DFT results

DFT-r2SCAN gives zirconium nitride (Zr$_{24}$N$_{31}$) in R3 a mean atomic volume of 11.3 Å³/atom.
DFT-r2SCAN predicts that the Cu-In compound CuIn in Pnma has a mean atomic volume of 17.7 Å³/atom.